Simulation summary

Calculations on diffusion of silicon-site tin via silicon vacancies in 4H-silicon carbide (path: the lowest for long-range travel within one plane, charge 0) with r2SCAN meta-GGA (remark: a rival form or path lies close; the supercell may bias an open shell's anisotropy; not checked against measurements) yield a strain derivative of the migration barrier for biaxial strain in the (001) plane (tensile positive) of -356 meV/%, a lowest (signed) strain coefficient of the migration energy among orientations, under uniaxial tension along [100] of -208 meV/% and a largest (most positive) strain coefficient of the migration energy among orientations, under uniaxial tension along [100] of -34 meV/%.